{"compound": "Ba3Al2Si2", "space_group": "Immm", "system": "(001) surface, ending in Ba over Si", "method": "r²SCAN", "γ_surf [J m-2]": 0.32}
{"compound": "MnO4Ti2 (110)", "space_group": "I4_1/a", "system": "terminated by half a plane of Mn over O", "method": "r2SCAN+U", "directionally averaged tensile surface stress [N/m]": 0.9}
{"compound": "Cu2HgSnTe4", "space_group": "I-42m", "system": "H at an interstitial site", "method": "r2SCAN+rVV10 with HSE06 band edges", "transition level ε(+/0) measured from the VBM [eV]": 0.38, "transition level ε(+/0) measured down from the CBM [eV]": 0.01}
{"compound": "Ca2Ge4MnPt3 (001)", "space_group": "P-4m2", "system": "terminated by half a plane of Ca over Pt", "method": "r²SCAN", "vacuum work function [eV]": 2.59}
{"compound": "Ag2HgS4Si (110)", "space_group": "Pmn2_1", "system": "terminated by Hg over S, from the bulk band edges", "method": "r²SCAN", "ionization potential (IP) [eV]": 5.53}
{"compound": "Nb2O7Sn2 (010)", "space_group": "C2/m", "system": "terminated by Sn over 2 O", "method": "r²SCAN", "γ_surf [J m-2]": 0.17}
{"compound": "CdZnTe2", "space_group": "Cm", "system": "Te vacancy, site 2a at 0.31 0 0.32", "method": "HSE06", "remark": "further charges may be stable", "transition level ε(2+/0) measured from the VBM [eV]": 0.92, "transition level ε(2+/0) measured down from the CBM [eV]": 0.92}
{"compound": "Ti6Sn2P", "space_group": "P-62m", "system": "(0001) surface, ending in Ti3Sn2 over Ti3P", "method": "r²SCAN", "vacuum work function [eV]": 4.22}